| Compound | Case | Theory | Remark | e²qQ/h for ¹¹B [MHz] | ηQ | Spin density integrated over the atom's Voronoi cell [electrons] | Spin-up minus spin-down s occupation in the atom's PAW sphere [electrons] | Np↑ − Np↓ in the atom's PAW sphere [electrons] |
|---|---|---|---|---|---|---|---|---|
| cubic boron nitride | complex formed by an O-on-N substitution and H at an interstitial site, charge +1, spin 1/2, about C3v symmetry, nucleus: B with 4 N at 1.54 to 1.57 Å, 3.32 Å from the atom with the most spin, mean of 3 alike | HSE06 hybrid DFT | this charge is never the stable one | -0.31 | 0.79 | 0.016 | 0.003 | 0.008 |